Formula	Symmetry	Case	Theory	Remark	Result
HgInGa4Se8	P-42m	+0.5% biaxial strain in the (001) plane	CHGNet 0.3.0 (machine-learned potential)	-	volume 27.4 A^3/atom
tetragonal SrSnO3	-	-3% biaxial strain in the (001) plane	r2SCAN	doubtful	orientationally averaged effective hole mass (harmonic average) 1.594 m_e